With PBE against the same mixture, we obtain for Ca2Na13P3U2 (space group R-3m, no. 166) (compare: mixture) an energy in PBE above the mixture of its competing phases of 43 meV per atom.
Calculations on Ba2OClF (space group Cmme) with r2SCAN+rVV10 yield a bulk modulus of 28 GPa.
With r2SCAN, we obtain for AsAuK2 (space group Cmcm, no. 63) a formation energy of -0.63 eV/atom.
Calculations on Al2CaO6Si (space group C2, no. 5) with DD-r2SCANH yield an excess of the least direct gap over the band gap by DD-r2SCANH of 0.04 eV.